{"formula": "La4Si2Sb", "sg": "I-42d", "case": "Cu substitutional on Si, site fraction 1/8", "xc": "MACE-MPA-0 (machine-learned potential)", "substitution energy E_sub [eV]": 1.6}
{"formula": "Ca2RuRh3Si4", "sg": "P-4m2", "case": "Au substitutional on Rh (site 2 of 3), site fraction 1/12", "xc": "HSE", "substitution energy E_sub [eV]": 2.2}
{"formula": "Ag6InSn", "sg": "P-6m2", "case": "Sb substitutional on Sn, site fraction 1/6", "xc": "r2SCAN+SOC", "remark": "doubtful: it includes the strain energy of another functional's geometry", "substitution energy E_sub [eV]": 0.2}
{"formula": "Ba3Ag2", "sg": "R-3", "case": "Li substitutional on Ag, site fraction 1/12", "xc": "GGA-PBEsol", "substitution energy E_sub [eV]": 0.6}